rev-vdW-DF2 predicts that substitutional Rh at the Ru site 0.2 Å below the Ru/Si-terminated (110) surface of CsCl-type RuSi (remark: this method missed its lab check on pure metals) has a substitutional energy of Rh at the Ru site (μ_Rh and μ_Ru from the pure solids) of -0.52 eV and a segregation energy relative to the equivalent site 4.2 Å below the surface (negative if this site is favored) of -0.41 eV.
LAK on r²SCAN geometries predicts that a Zn atom (bonded to 5 O at 1.94 to 2.19 Å) in amorphous Ga-Zn oxide (Ga:Zn = 1:2) (defect-free, quenched sample 3) (remark: such values missed their lab check; a learned potential made the glass) has a nuclear quadrupole coupling constant C_Q of ⁶⁷Zn of 25.5 MHz.
r²SCAN+rVV10//rev-vdW-DF2 gives TaBr5* → TaBr4* + Br* on the Al-terminated Al3Ta(110) surface with 3.6 CH3CH(CH2)CH3/nm² preadsorbed (slab cell with a surface area of 1.4 nm²) (remark: the same calculation in rev-vdW-DF2 missed its lab check on clean surfaces' barriers; the layer rearranges into a higher form than its reference, and a lower one may exist) a transition-state energy relative to the adsorbed reactant of 0.47 eV.
PBEsol on r²SCAN geometries predicts that vacancy-assisted iron migration in AlIr (Pm-3m) (Ir-site substitutional–vacancy pair, vacancy also on the Ir site) (remark: not checked against measurements; may not be converged with the cell's size) has a binding energy of the solute–vacancy pair (positive values mean binding) of -0.09 eV.
r²SCAN+rVV10 gives the etch step (*Ge)3GeCl + HF(g) → (*Ge)2GeClF + *GeH (HF breaking the Ge-Ge back bond) on (111) surface of germanium with one H atop every top-layer Ge atom (1.25 nm² slab cell) a ZPE correction to the activation energy from the adsorbed state of -0.14 eV, a ΔZPE of the transition state relative to the separated reactants of -0.08 eV, a zero-point correction to the adsorption energy before reaction of 0.06 eV and a zero-point vibrational energy correction to the reaction energy, separated reactants to product of 0.01 eV.
RPBE//rev-vdW-DF2 predicts that CH2CH(a) → C2H2(a) + H(a) on the Al-terminated (100) face of NiAl (remark: not checked against measurements) has a ΔEr (each adsorbed species calculated separately) of -0.27 eV.
RPBE on r²SCAN geometries predicts that Si in solid solution in W (Pm-3n) (remark: the same calculation in r2SCAN missed its lab check) has an equilibrium activation energy for diffusion by the interstitial mechanism, relative to its most stable site of 4.99 eV.
HSE06-D3(BJ)//r²SCAN+rVV10 predicts that the reaction H2O(g) + CH3* → OH* + CH4(g) (exchange with a surface group; the molecule's H atom bonds to the surface group's C atom, and the rest of the molecule stays on the surface) at a surface In atom on otherwise clean InN(10-10) surface (co-adsorbed H on an adjacent N, slab supercell with 1.61 nm² surface area per side) (remark: not checked against measurements) has an activation energy with respect to the adsorbed reactant of 0.94 eV, a relative energy of the transition state (zero = separated reactants) of 0.09 eV and a ΔE‡_rev (adsorbed products) of 0.90 eV.
rev-vdW-DF2//r²SCAN+rVV10 predicts that the removal of one surface atom as SiBr4(g) on H-covered 4H-SiC(000-1) face (H:C = 1:1 in the top layer) after 12.2 H per nm² are replaced by Br (0.98 nm² slab cell) (remark: not checked against measurements; a rebuilt layer, which a real surface needn't reach; an upper bound; on the hexagonally stacked one of this polytype's two terraces) has a ΔE_rem (minimum over sites found, any ligands supplied by the surface) of -0.59 eV.
LAK on r²SCAN geometries predicts that a Ga atom (bonded to 5 O at 1.85 to 2.01 Å) in amorphous Ga-Zn oxide (Ga:Zn = 2:1) (defect-free, quenched sample 6) (remark: such values missed their lab check; a learned potential made the glass) has a nuclear quadrupole coupling constant C_Q of ⁷¹Ga of -9.3 MHz.
r²SCAN+rVV10//rev-vdW-DF2 gives Si3H8* → SiH3SiH2SiH2* + H* on the Si-terminated TaSi2(10-12) surface with 3.9 N(CH3)2/nm² preadsorbed (slab cell with a surface area of 1.53 nm²) (remark: not checked against measurements; an adsorbed state may be short-lived; it may split as it lands; the surface itself rearranges; the layer rearranges into a higher form than its reference, and a lower one may exist) a ΔEr (each adsorbed species calculated separately) of -0.59 eV.
r²SCAN molecular dynamics predicts that one impact of a neutral 25 eV Ar atom on Mo(110) + 0.5 ML O (3-fold hollow, 2×1) (incident along the normal, on a line that passes 0.97 Å from Mo 0.1 Å below the top and 1.70 Å from Mo at the top, slab at 0 K) (remark: one trajectory, not a mean) has a final Ek(remaining atoms) at t = 341 fs of 4.77 eV, a rise in the system's potential energy when the run ends at 341 fs of 7.43 eV and a cumulative energy removed by heat-bath damping at the end of the run (t = 341 fs) of 5.41 eV.
DFT-r2SCAN gives C_i diffusion in sinoite (Si2N2O) (path: the lowest for long-range travel, charge 0) (remark: a rival form or path lies close; not checked against measurements) a lowest eigenvalue of the saddle-point elastic dipole tensor relative to the orientation-averaged ground state (positive for lattice expansion) of -2.5 eV, a second-largest eigenvalue of the migration dipole tensor P_sad − ⟨Pgs⟩, ground state averaged over its orientations, positive sign for dilation of 1.4 eV and a largest principal value of the saddle-point elastic dipole tensor relative to the orientationally averaged ground-state dipole tensor (positive for lattice expansion) of 10.0 eV.
PBE0-D3(BJ)/SMD//B3LYP-D4 gives the scission of the Si-N bond of Si(OH)3-NHSiH3 (a Si3N4 model cluster) by OH⁻ in aqueous solution (with 4 extra explicit water molecules and 1 M etchant, via an associative route) (remark: this method missed its lab check; ωB97M-V's Si-N barriers are far below those from measured etch rates) a maximum Gibbs energy rise from the reactants or any minimum to a later transition state at 25 °C of 64.4 kJ/mol and a log10 of the reaction rate per bond in 1/s from the Eyring equation at 25 °C with 1 M etchant of 1.5.
DFT-r2SCAN predicts that an O atom (bonded to 1 In and 2 Ga; 3.67 Å from the defect) at interstitial H (charge -1; as H on metal; nearest metals Ga at 1.8 Å, In at 1.9 Å, Ga at 2.8 Å, Ga at 3.0 Å and Zn at 3.2 Å) in amorphous indium gallium zinc oxide with an atomic ratio of In:Ga:Zn = 1:4:1 (remark: such values missed their lab check; a learned potential made the glass; usually not the lowest form at this charge) has a ¹⁷O quadrupole coupling C_Q (eQV_zz/h) of 5.43 MHz and a quadrupole asymmetry parameter η of 0.13.
DFT-r2SCAN gives C migration by the interstitial mechanism in NiSi (Pnma) (at the highest saddle for diffusion along [100], C next to 2 Ni and 4 Si) a d_min(C-Ni) of 1.81 Å, a d_min(C-Si) of 1.83 Å, a distance between the C atom and the closest Ni site of the perfect lattice of 1.24 Å and a C jump distance of 1.68 Å.
DD-RSH-CAM gives the Ir_Hf defect in m-HfO2 (remark: spin-orbit coupling matters here, and is left out; less sure for a partly filled d or f shell; an unsure finite-size correction) a (-3/-5) transition level above the valence band of 6.18 eV and a (-3/-5) transition level below the conduction band of 0.66 eV.
LC-ωPBE-D3(BJ)/SMD//B3LYP-D4 predicts that the aqueous cleavage of the Si-O bond of Si(OH)3-OH by water (helped by NH4⁺) (with 3 extra explicit water molecules and 1 M etchant, via an associative route) (remark: this method missed its lab check) has a maximum Gibbs energy rise from the reactants or any minimum to a later transition state at 25 °C of 89.4 kJ/mol and a log10 of the reaction rate per bond in 1/s from the Eyring equation at 25 °C with 1 M etchant of -2.9.
rev-vdW-DF2 gives NiCp(NO) adsorbed on Ni-terminated δ-Ni2Si(100) (axes b < a < c) precovered with 7.6 H per nm² (slab cell with a surface area of 1.05 nm²) (remark: this method missed its lab check on clean surfaces; the layer rearranges into a higher form than its reference, and a lower one may exist; an adsorbate's ring lies on the surface, and has nearly left its metal) a change in E_ads with respect to the pristine surface (positive = less strongly bound) of 0.58 eV.
rev-vdW-DF2 predicts that Co(CO)2* → Co(CO)* + CO* on CO-precovered (6.6 nm⁻²) Al/Co-terminated CoAl(110) (slab cell with a surface area of 0.91 nm²) (remark: this method missed its lab check on clean surfaces' barriers) has a reverse barrier referenced to the products adsorbed separately of 0.66 eV and a transition-state energy relative to that on the clean surface, both referenced to the gas phase of 1.42 eV.
r²SCAN ΔSCF on HSE06 geometries gives a Si atom (bonded to 1 O at 1.78 Å and 2 Si at 2.36 to 2.37 Å; 0.0 Å from the defect's centre; 0.3 Å into the Si from the interface) at a Si dangling bond (backed by two Si and one O) (charge -1; 0.3 Å into the Si from the interface) in a stack of HfSiO4-covered Si(001) (remark: atoms' shifts narrowly missed their lab check; one small model of the interface; the frozen core made Si's shifts 12% too large in test molecules) a Si 2p BE shift vs. the same atom without the defect of -1.49 eV.
binary-encounter-Bethe (BEB) theory on G0W0 levels//ωB97X-D3(BJ) gives gaseous SnF4(NH3) (name: amminetetrafluorotin) (remark: not checked against measurements) a 200 eV total electron ionisation (EI) cross-section of 9.50 Å², a 500 eV total electron ionisation (EI) cross-section of 6.14 Å² and a 1000 eV total electron ionisation (EI) cross-section of 3.87 Å².
transition-state theory on HSE06-D3(BJ)//r²SCAN+rVV10 with a CCSD(T) cluster correction predicts that the reaction O-H* + SiMe4 → O-SiMe3* + CH4 (first ligand exchange) on OH-terminated amorphous SiO2 (4.1 OH nm⁻²) (A_cell = 1.45 nm²) (remark: r2SCAN+rVV10 missed its lab check on barriers; one patch of a glass that a learned potential made; the reference surface relaxed to a lower form) has a log10 of the number of barrier crossings per second per free site from the gas at 1 Torr and 100 °C of -13.7, a log10 of the number of barrier crossings per second per free site from the gas at 1 Torr and 200 °C of -10.4, a log10 of the number of barrier crossings per second per free site from the gas at 1 Torr and 300 °C of -8.2, a log10 of the number of barrier crossings per second per free site from the gas at 1 Torr and 400 °C of -6.7, a base-10 log of the elementary-step rate constant, in s⁻¹, from the adsorbed initial state at 100 °C of -10.4 and a base-10 log of the elementary-step rate constant, in s⁻¹, from the adsorbed initial state at 200 °C of -5.4.
DFT-r2SCAN gives an O atom (bonded to 3 Ga; 3.28 Å from the defect) at interstitial H (charge +1; as a hydroxyl; nearest metals Ga at 2.3 Å, Ga at 2.6 Å, Ga at 2.8 Å, Ga at 2.8 Å and Ga at 2.8 Å) in amorphous In-Ga oxide (In:Ga = 1:5) (remark: not checked against measurements; a learned potential made the glass; without the cell's charged background, about 0.2 eV higher per unit of positive charge; with the core hole its sign may differ) an O 1s XPS binding energy shift (initial-state approximation) referenced to the mean of all O sites in the defect-free film of -0.04 eV and an initial-state ΔBE(O 1s) vs. the same atom without the defect of 0.10 eV.
DFT-r2SCAN gives an O atom (neighbours In at 2.06 Å (which has 6 O), In at 2.10 Å (5 O), In at 2.31 Å (6 O); 3.85 Å from the defect) at an O vacancy holding one H (charge 0; as H on metal; the missing O was bonded to 1 In and 2 Ga; nearest metals Ga at 1.8 Å, Ga at 1.9 Å, In at 2.5 Å, In at 3.3 Å and Ga at 3.4 Å) in indium gallium oxide (amorphous, 1 In per 2 Ga) (remark: not checked against measurements; a learned potential made the glass; this form is never the stable one in HSE06) an isotropic component of the ¹⁷O hyperfine tensor of -44.5 MHz, a smallest-magnitude principal component of the oxygen-17 hyperfine interaction of -33.6 MHz, an intermediate-magnitude principal component of the oxygen-17 hyperfine interaction of -33.7 MHz and a largest-magnitude principal value of the ¹⁷O hyperfine tensor of -66.2 MHz.
a mean-field microkinetic model on rev-vdW-DF2 (worse than guessing on published processes) predicts that thermal ALD Rh on Rh(100), pulse sequence [RhCl(PF3)2]2 → O2 → H2 (doses: 10 Pa for 2 s then 100 Pa for 10 s then 100 Pa for 10 s, with 5 s purges) (remark: this model missed its lab check; saturation is unsure, as dense layers rebuild the surface; the film may be impure; by-products leave only because the model's crowding weakens their binding) has a bottom of the ALD process temperature window, scan of 50–400 °C of 50 °C and an upper edge of the ALD window within the scanned range of 50 to 400 °C of 400 °C.
ωB97M-V//ωB97X-D3(BJ) gives gaseous La(NH2)(NMe2)2 (name: amidobis(dimethylamido)lanthanum) a contribution of lanthanum 6s atomic orbitals to the molecular orbital holding the excess electron in the relaxed anion of 44 %, a contribution of lanthanum 5d atomic orbitals to the molecular orbital holding the excess electron in the relaxed anion of 17 %, a proportion of the added electron's orbital lying outside the occupied shells of the free atoms at the optimized anion geometry of 36 % and a root-mean-square (RMS) radius of the orbital occupied by the extra electron in the geometry-optimized anion of 3.5 Å.
B3LYP-D4/C-PCM gives the fourth intermediate in the aqueous cleavage of the Si-N bond of Si(NH2)(OH)2-NHSiH3 (a cluster model of silicon nitride) by HF with H3PO4 (3 further explicit waters, etchant at 1 mol/L, its parts already together, associative path; at this point: adduct) a distance between the central Si and the leaving N of 1.934 Å, a new-bond length d(Si–F) of 1.672 Å and an entering group–reaction centre–leaving group bond angle of 86 °.
RPBE ΔSCF on r²SCAN+rVV10 geometries gives a surface Ti atom (bonded to 8 Si, and to N of the adsorbate; 0.2 Å above the adsorbate-free surface's top heavy atom; one of 2 alike) beside intact adsorbed ZrCp(NMe2)3 on pristine (001) facet of C54-type TiSi2 (adsorbed at a surface density of 0.64 × 10¹⁴ per cm²) (remark: its lab check passed, but had no case like this; the thin slab distorts; the surface is metastable, as it has a lower form; its calibration, in a metal, may not carry over; at best metastable, as a reacted form is lower) an EB(Ti 2p3/2) (EF = 0, calibrated to one experimental line) of 454.11 eV.
LAK on r²SCAN geometries predicts that an O atom (bonded to 1 In, 1 Ga and 2 Zn; 2.62 Å from the defect) at an O vacancy holding two H (charge 0; as two H on metals; the missing O was bonded to 2 Ga and 2 Zn; nearest metals Zn at 1.9 Å, Ga at 2.0 Å, Ga at 2.1 Å, Zn at 2.4 Å and Zn at 3.4 Å) in amorphous indium gallium zinc oxide with an atomic ratio of In:Ga:Zn = 1:3:2 (remark: such values missed their lab check; a learned potential made the glass) has a ¹⁷O quadrupole coupling C_Q (eQV_zz/h) of -2.72 MHz.
r²SCAN on HSE06 geometries gives the Pd_Al defect in wurtzite AlN (charge -1, spin 1, about Cs symmetry, nucleus: Al with 4 N at 1.85 to 1.91 Å, 3.09 Å from the atom with the most spin, mean of 2 alike) (remark: the isotropic part lacks core polarization) an a_iso(²⁷Al) of -3.94 MHz and a ²⁷Al anisotropic hyperfine constant b (A∥ = a + 2b) of 0.41 MHz.
one-shot HSE06 on r²SCAN+rVV10 orbitals and geometries predicts that a free-standing (100) film of 6 cation layers cut from polar orthorhombic (Pca21) Hf0.5Zr0.5O2 (polar axis c, Hf and Zr in alternate planes, with 2 NH3 taken up on each face per 26 Å² cell) (remark: not checked against measurements; sensitive to the arrangement of H; the k-mesh can miss a band edge) has an EA (bulk band edge, negative polar face) of -0.50 eV.